Simulation summary

Formula  System  Functional  Remark  Difference of the Zr 3d binding energy from that of gaseous ZrF4 (the solid's counted from the Fermi level, and the gas's from the vacuum level) [eV]
monoclinic ZrO2(010) between TiN(001) electrodes  Zr atom (bonded to 5 O at 1.94 to 2.24 Å; 3.1 Å into the monoclinic ZrO2(010) from the electrode's outer plane) in a stack  r²SCAN ΔSCF  atoms' shifts narrowly missed their lab check; one small model of the interface; the stack has a lower, rebuilt form; the stack's own moments are left out; a final state screened by an electron from the metal, up to 1 eV under the poorly screened one; the oxide's binding energies are probably too high  -9.08